* C7H9Cl2GaN (space group C2/m): r²SCAN+rVV10 conduction-band effective mass 11.00 m₀